Simulation summary

According to r²SCAN, a Zn atom (bonded to 5 O; 3.43 Å from the defect) at an O vacancy holding one H (charge -1; as H on metal; the missing O was bonded to 1 Ga and 3 Zn; nearest metals Zn at 1.7 Å, Ga at 2.1 Å, Zn at 2.5 Å, Zn at 2.8 Å and In at 2.8 Å) in amorphous InGaZnO_x (In/Ga/Zn molar ratio 2/1/2) (remark: such values missed their lab check; a learned potential made the glass; it may ionize in a larger cell; metals trap two of the electrons, and in HSE06 such forms are almost never as stable as charge +1) has a ⁶⁷Zn C_Q of 9.5 MHz and a quadrupolar asymmetry parameter ηQ of 0.53. At the HSE06 on r2SCAN geometries level, a Zn atom (bonded to 4 O at 1.91 to 2.30 Å) in amorphous Ga-Zn oxide (Ga:Zn = 1:5) (defect-free, quenched sample 7) (remark: such values missed their lab check; a learned potential made the glass) shows a ⁶⁷Zn C_Q of 28.1 MHz. At the r²SCAN level, a Zn atom (bonded to 3 O; to 4 O without the defect; 3.11 Å from the defect) at an O vacancy holding one H (charge +1; as H on metal; the missing O was bonded to 4 Zn; nearest metals Zn at 1.9 Å, Zn at 2.0 Å, Zn at 2.1 Å, Zn at 2.1 Å and Zn at 3.5 Å) in amorphous In-Zn oxide (In:Zn = 1:5) (remark: such values missed their lab check; a learned potential made the glass) shows a ⁶⁷Zn C_Q of 56.8 MHz and a quadrupolar asymmetry parameter ηQ of 0.15. According to r²SCAN, a Zn atom (bonded to 3 O; to 4 O without the defect; 3.86 Å from the defect) at an O vacancy holding one H (charge +1; as H on metal; the missing O was bonded to 1 Ga and 3 Zn; nearest metals Zn at 1.7 Å, Zn at 2.1 Å, Ga at 2.7 Å, Zn at 2.7 Å and Ga at 3.5 Å) in amorphous In-Ga-Zn oxide (In:Ga:Zn = 1:3:6) (remark: such values missed their lab check; a learned potential made the glass) has a ⁶⁷Zn C_Q of 48.7 MHz and a quadrupolar asymmetry parameter ηQ of 0.18. According to HSE06 on r2SCAN geometries, a Zn atom (bonded to 4 O at 1.88 to 2.08 Å) in amorphous In-Zn oxide (In:Zn = 2:1) (defect-free, quenched sample 4) (remark: such values missed their lab check; a learned potential made the glass) has a ⁶⁷Zn C_Q of 22.9 MHz. According to r²SCAN, a Zn atom (neighbours O at 1.97, 2.00 and 2.06 Å; H at 1.63 Å; nearest metal Zn at 2.89 Å; 1.63 Å from the defect) at an O vacancy with one H 3.4 Å away (charge -1; as H on metal; the missing O was bonded to 4 Zn; the metals nearest to the vacant site are In at 1.8 Å, Zn at 1.9 Å, Zn at 1.9 Å, Zn at 2.7 Å and Zn at 3.1 Å) in a-InZnO (In:Zn = 1:3) (remark: such values missed their lab check; a learned potential made the glass; it may ionize in a larger cell; metals trap two of the electrons, and in HSE06 such forms are almost never as stable as charge +1; the sign means little, as η is near 1) has a ⁶⁷Zn C_Q of -17.4 MHz and a quadrupolar asymmetry parameter ηQ of 0.99. According to LAK on r2SCAN geometries, a Zn atom (bonded to 5 O; 2.29 Å from the defect) at interstitial H (charge -1; as H on metal; nearest metals Ga at 1.5 Å, Zn at 2.3 Å, Ga at 3.1 Å, Ga at 3.2 Å and Ga at 3.2 Å) in amorphous InGaZnO_x (In/Ga/Zn molar ratio 1/2/1) (remark: such values missed their lab check; a learned potential made the glass; usually not the lowest form at this charge; the sign means little, as η is near 1) has a ⁶⁷Zn C_Q of 17.0 MHz. At the HSE06 on r2SCAN geometries level, a Zn atom (bonded to 5 O; to 4 O without the defect; 2.55 Å from the defect) at an O vacancy (charge +2; the missing O was bonded to 4 Zn; nearest metals Zn at 1.8 Å, Zn at 2.1 Å, Zn at 2.4 Å, Zn at 2.5 Å and Ga at 3.0 Å) in a-GaZnO (Ga:Zn = 1:1) (remark: such values missed their lab check; a learned potential made the glass; the sign means little, as η is near 1) shows a ⁶⁷Zn C_Q of 17.8 MHz.